DFT results

r²SCAN+U+rVV10 gives potassium magnesium molybdenum chloride (KMgMoCl$_6$) (P$\bar{3}$1c, trigonal) an atomic volume of 27.0 Å3/atom. HSE06 gives La$_6$Si$_2$Te$_3$S (C2/m, monoclinic) a calculated SOC-corrected band gap of 0.00 eV.